First-principles data

Within one-shot HSE06 on r2SCAN+rVV10 orbitals and geometries, a Pca2_1 HfO₂ (101) slab in vacuum (8 cation layers) (polar c axis, coverage of 1 HCl per 36 Å² on each face) (remark: not checked against measurements; it may have no barrier to the lower form; sensitive to the arrangement of H; only metastable; the k-mesh can miss a band edge) is found to have an ionisation energy E_I on the P+ side of 6.74 eV, an ionization potential of the negatively polarized surface of 9.05 eV, an electron affinity χ of the positively poled surface of 2.27 eV, a depth of the conduction band minimum below the vacuum level of the negative polar face of 4.58 eV and a calculated E_g (counting any surface states) of 4.47 eV.

Within r2SCAN+rVV10, a Pca2_1 ZrO₂ (111) slab in vacuum (5 cation layers) (polar c axis, coverage of 2 H₂O per 46 Å² on each face) (remark: not checked against measurements; it may have no barrier to the lower form; sensitive to the arrangement of H; only metastable; the k-mesh can miss a band edge) is found to have an ionisation energy E_I on the P+ side of 5.87 eV, an ionization potential of the negatively polarized surface of 7.15 eV, an electron affinity χ of the positively poled surface of 2.43 eV, a depth of the conduction band minimum below the vacuum level of the negative polar face of 3.71 eV and a calculated E_g (counting any surface states) of 3.44 eV.